We ran PBEsol on Rb2HgO2 (space group I4/mmm) (-3% biaxial strain in the (110) plane) and found that its strain normal to the (110) plane is 1.999 %.

When chalcopyrite AgAlS2 (space group I-42d, no. 122) (biaxial ε_∥ = +1.2%, (110) plane) is calculated with r²SCAN, the strain normal to the (110) plane is -1.133 %.

When AcAgOSe (space group P4/nmm, no. 129) (biaxial ε_∥ = +1%, (110) plane) is calculated with r²SCAN, the strain normal to the (110) plane is -0.729 %.

When chalcopyrite CuInTe2 (biaxial ε_∥ = -1%, (110) plane) is calculated with HSE06, the strain normal to the (110) plane is 0.755 %.

We ran r²SCAN on Al3PAs2 (space group I-4m2) (+0.8% biaxial strain in the (110) plane) and found that its strain normal to the (110) plane is -0.773 %.

When beta-BeO (biaxial ε_∥ = -1%, (110) plane) is calculated with r²SCAN, the strain normal to the (110) plane is 0.522 %.

When CoGa2 (space group P4/mmm, no. 123) (biaxial ε_∥ = +2%, (110) plane) is calculated with r²SCAN, the strain normal to the (110) plane is -1.872 %.

We ran HSE06 on In2MgSe4 (space group I-42m, no. 121) (biaxial ε_∥ = +0.8%, (110) plane) and found that its strain normal to the (110) plane is -0.306 %.

When Fe5Al4Si (space group P4/mmm) (+3% biaxial strain in the (110) plane) is calculated with PBEsol, the strain normal to the (110) plane is -1.796 %.

We ran r²SCAN on chalcopyrite CuInSe2 (space group I-42d, no. 122) (biaxial ε_∥ = +2.4%, (110) plane) and found that its strain normal to the (110) plane is -1.933 %.

We ran r²SCAN on BaAg2Si2 (space group I4/mmm) (-1% biaxial strain in the (110) plane) and found that its strain normal to the (110) plane is 0.890 %.

We ran r²SCAN on BaScGeF (space group P4/nmm) (+1% biaxial strain in the (110) plane) and found that its strain normal to the (110) plane is -0.617 %.